First-principles data

Ga_Ta substitutional defect in amorphous Ru37Ta37N26, averaged over sites by RPBE on r2SCAN geometries (remark: not checked against measurements; a learned potential made the glass; only 2 sites gave a value; sites were chosen for an easy hop of the host's atom) -> binding energy to a neighbouring Ta vacancy (positive if they attract) -0.16 eV, barrier to hop into a neighbouring Ta vacancy 0.26 eV, activation energy of the vacancy hop relative to Ta's own (barrier difference less binding) -1.07 eV
Ge_Ta substitutional defect in amorphous Ta75Si25, averaged over sites by RPBE on r2SCAN geometries (remark: not checked against measurements; a learned potential made the glass; only 2 sites gave a value; sites were chosen for an easy hop of the host's atom) -> binding energy to a neighbouring Ta vacancy (positive if they attract) -0.08 eV, barrier to hop into a neighbouring Ta vacancy 0.51 eV, activation energy of the vacancy hop relative to Ta's own (barrier difference less binding) 0.16 eV
Li_Ta substitutional defect in amorphous Cu50Ta50, averaged over sites by r²SCAN (remark: not checked against measurements; a learned potential made the glass; only 1 site gave a value; sites were chosen for an easy hop of the host's atom) -> binding energy to a neighbouring Ta vacancy (positive if they attract) 0.37 eV
Pt on Ta's site in amorphous Ru37Ta37N26, mean over sites by r²SCAN (remark: not checked against measurements; a learned potential made the glass; only 2 sites gave a value; sites were chosen for an easy hop of the host's atom) -> binding energy to a neighbouring Ta vacancy (positive if they attract) -0.27 eV, barrier to hop into a neighbouring Ta vacancy 0.78 eV, activation energy of the vacancy hop relative to Ta's own (barrier difference less binding) -0.46 eV
Hf_Ta substitutional defect in amorphous TaB2, averaged over sites by PBEsol on r2SCAN geometries (remark: not checked against measurements; a learned potential made the glass; sites were chosen for an easy hop of the host's atom) -> binding energy to a neighbouring Ta vacancy (positive if they attract) 0.14 eV, barrier to hop into a neighbouring Ta vacancy 1.89 eV, activation energy of the vacancy hop relative to Ta's own (barrier difference less binding) -0.21 eV
Pt_Ta substitutional defect in amorphous TaN, averaged over sites by r²SCAN (remark: not checked against measurements; a learned potential made the glass; some hops don't start from their lowest state; only 2 sites gave a value; sites were chosen for an easy hop of the host's atom) -> binding energy to a neighbouring Ta vacancy (positive if they attract) 0.26 eV
Si_Ta substitutional defect in amorphous Ta50C25N25, averaged over sites by PBEsol on r2SCAN geometries (remark: not checked against measurements; a learned potential made the glass; only 2 sites gave a value; sites were chosen for an easy hop of the host's atom) -> binding energy to a neighbouring Ta vacancy (positive if they attract) 0.03 eV, activation energy of the vacancy hop relative to Ta's own (barrier difference less binding) -1.29 eV
Ti_Ta substitutional defect in amorphous Ta40W35Si25, averaged over sites by RPBE on r2SCAN geometries (remark: not checked against measurements; a learned potential made the glass; only 2 sites gave a value; sites were chosen for an easy hop of the host's atom) -> binding energy to a neighbouring Ta vacancy (positive if they attract) 0.03 eV, barrier to hop into a neighbouring Ta vacancy 0.60 eV, activation energy of the vacancy hop relative to Ta's own (barrier difference less binding) -0.27 eV
Sn_Ta substitutional defect in amorphous Ta50N32O18, averaged over sites by RPBE on r2SCAN geometries (remark: not checked against measurements; a learned potential made the glass; some hops differ from the host atom's; sites were chosen for an easy hop of the host's atom) -> binding energy to a neighbouring Ta vacancy (positive if they attract) 0.17 eV
La_Ta substitutional defect in amorphous Ta4N, averaged over sites by RPBE on r2SCAN geometries (remark: not checked against measurements; a learned potential made the glass; only 1 site gave a value; sites were chosen for an easy hop of the host's atom) -> binding energy to a neighbouring Ta vacancy (positive if they attract) 0.00 eV, barrier to hop into a neighbouring Ta vacancy 0.12 eV, activation energy of the vacancy hop relative to Ta's own (barrier difference less binding) -1.39 eV
Ga_Ta substitutional defect in amorphous Ta4N, averaged over sites by r²SCAN (remark: not checked against measurements; a learned potential made the glass; sites were chosen for an easy hop of the host's atom) -> binding energy to a neighbouring Ta vacancy (positive if they attract) 0.04 eV, barrier to hop into a neighbouring Ta vacancy 0.46 eV, activation energy of the vacancy hop relative to Ta's own (barrier difference less binding) -0.38 eV